H_i diffusion in ScAl [Pm-3m, No. 221] (highest-energy TS for 3D migration, H coordination: 2 Sc + 1 Al) was studied in DFT-r2SCAN, where its closest H-Sc contact equals 1.81 angstrom, its closest H-Al contact equals 1.86 angstrom, its distance between the H atom and the closest Sc site of the perfect lattice equals 1.74 angstrom and its H jump distance equals 2.38 angstrom.